At the vdW-DF2 level, a Ni atom occupying a Fe lattice site in Sc2FePt (Fm-3m) (substituted fraction x = 1/8) (remark: doubtful: the run may have ended in a false, metastable or unconverged electronic or spin state) shows a density of states within about 0.4 eV of the Fermi energy of 0.734 states/eV per atom, a spin polarization ratio near the Fermi energy of -10.94 %, a net magnetic moment of the simulation cell (spin only) of 3.449 Bohr magnetons and a largest local magnetic moment (spin contribution) of 1.031 Bohr magnetons.
At the PBEsol level, a neutral native As interstitial in La2Pd4GeAs3 (P-4m2) (30-atom supercell) shows a density of states within about 0.4 eV of the Fermi energy of 0.405 states/eV per atom.
At the r²SCAN+rVV10 level, a Ta atom occupying a Ti lattice site (3-fold site) in WTiC2 (P31m) (substituted fraction x = 1/9) shows a density of states within about 0.4 eV of the Fermi energy of 0.415 states/eV per atom.
According to vdW-DF-C09, La2MnAu3Ge4 (P-4m2) has a density of states within about 0.4 eV of the Fermi energy of 0.460 states/eV per atom, a spin polarization ratio near the Fermi energy of -18.52 % and a largest local magnetic moment (spin contribution) of 3.812 Bohr magnetons.
At the r2SCAN level, a Cd atom occupying a Mg lattice site in Mg2Sc2Ag3Zn (P-4m2) (Cd doping level: 12.5%) shows a density of states within about 0.4 eV of the Fermi energy of 0.542 states/eV per atom.
At the OFR2 level, a neutral Pt-site vacancy (next to 5 Mg and 3 Zr) in Mg2ZrPt3 (P-3m1) (36-atom supercell) shows a density of states within about 0.4 eV of the Fermi energy of 0.481 states/eV per atom.
According to rVV10, ordered Hf0.75Zr0.25Se1.5Te0.5 (P2/m) has a density of states within about 0.4 eV of the Fermi energy of 0.190 states/eV per atom.
According to r2SCAN, SrPdAu4 (P-6m2) (remark: doubtful) has a density of states within about 0.4 eV of the Fermi energy of 0.253 states/eV per atom.